{"compound": "gaseous Pt(CO)2(NMe3)⁺", "system": "doublet, cation of: dicarbonyl(trimethylamine)platinum", "method": "ωB97X-D3(BJ)", "maximum Hirshfeld spin population on a single CO ligand": 0.11, "Hirshfeld group spin population of N(CH3)3": 0.1}
{"compound": "HfO2/SiO2 on Si(001)", "system": "O atom (bonded to 2 Si at 1.60 to 1.63 Å with an angle of 136°; 4.9 Å from the defect's centre; 1.7 Å into the amorphous SiO2 from the SiO2/HfO2 interface nearest the channel's upper face) at an O vacancy (charge 0; 0.1 Å into the amorphous HfO2 from the SiO2/HfO2 interface nearest the channel's upper face) in a stack", "method": "HSE06 ΔSCF", "remark": "atoms' shifts narrowly missed their lab check; one small model of the interface; includes a wider rearrangement of the stack; atoms move off their sites", "defect-induced shift in the O 1s binding energy of the same atom [eV]": -0.04}
{"compound": "the reactant complex of the gas-phase oxidative addition MoHCp(CO)2 + Si2H6 → MoH(SiH3)2Cp(CO)2", "system": "singlet", "method": "ωB97M-V//ωB97X-D3(BJ)", "remark": "not checked against measurements", "enthalpy change from the free reactants at 298 K [kJ mol⁻¹]": -138.4}
{"compound": "β-Ga2O3", "system": "complex of a C-for-O substitution and a Mg-for-Ga substitution, charge +2, spin 1/2, on the O site with 3 Ga at a mean 1.91 Å and the Ga site with 6 O at a mean 2.00 Å, about C1 symmetry, nucleus: Ga with 4 O at 1.79 to 1.94 Å, 2.67 Å from the atom with the most spin", "method": "PBEsol on HSE06 geometries", "e²qQ/h for ⁶⁹Ga [MHz]": 36.7, "local spin population from Voronoi analysis [electrons]": 0.009}
{"compound": "Si-I", "system": "complex of a Ga substitutional and a S substitutional, charge 0, spin 1/2, about C3v symmetry, nucleus: Si with 4 Si at 2.36 to 2.37 Å, 5.88 Å from the atom with the most spin, mean of 6 alike", "method": "r2SCAN on HSE06 geometries", "remark": "probably depends on the cell's size; the isotropic part lacks core polarization", "²⁹Si a_iso [MHz]": -18.6, "axial component b of the ²⁹Si hyperfine tensor (A∥ = a + 2b) [MHz]": -0.55}
{"compound": "amorphous In-Ga-Zn-O (In:Ga:Zn = 3:1:1)", "system": "O atom (bonded to 1 In, 2 Ga and 1 Zn; 3.35 Å from the defect) at an O vacancy (charge +2; the missing O was bonded to 1 In, 1 Ga and 1 Zn; nearest metals In at 2.1 Å, Ga at 2.1 Å, Zn at 2.4 Å, In at 3.2 Å and Ga at 3.3 Å)", "method": "r²SCAN", "remark": "not checked against measurements; a learned potential made the glass; without the cell's charged background, about 0.2 eV higher per unit of positive charge; with the core hole its sign may differ", "initial-state O 1s binding energy relative to the average for oxygen in the defect-free film [eV]": 0.59, "initial-state ΔBE(O 1s) vs. the same atom without the defect [eV]": 0.18}
{"compound": "am-InGaZnO4", "system": "Ga atom (with a share of the trapped electrons; neighbours O at 1.84, 1.97 and 2.02 Å; nearest metal Zn at 2.58 Å; 1.48 Å from the defect) at an O vacancy with one H 2.3 Å away (charge -1; as H on metal; the missing O was bonded to 1 In and 2 Ga; the metals nearest to the vacant site are Ga at 1.5 Å, Zn at 1.6 Å, Zn at 2.3 Å, Ga at 2.5 Å and Ga at 3.0 Å)", "method": "r²SCAN", "remark": "not checked against measurements; a learned potential made the glass; metals trap two of the electrons, and in HSE06 such forms are almost never as stable as charge +1; without the cell's charged background, about 0.2 eV higher per unit of positive charge; with the core hole its sign may differ", "initial-state Ga 1s binding energy relative to the average for gallium in the defect-free film [eV]": -0.03, "initial-state ΔBE(Ga 1s) vs. the same atom without the defect [eV]": -0.10}
{"compound": "the reaction Ru(Me-amd)2(CO)2* → Ru(Me-amd)2(CO)* + CO* on Ru(10-15) precovered with 5.9 O per nm²", "system": "1.69 nm² cell, Me-amd: N,N'-dimethylacetamidinate", "method": "RPBE//rev-vdW-DF2", "remark": "the layer rearranges into a higher form than its reference, and a lower one may exist; the search may have missed a lower arrangement of the layer; only an estimate, as no saddle converged; the reactant is unbound in this method, so this means little", "activation energy from the adsorbed reactant [eV]": 0.33}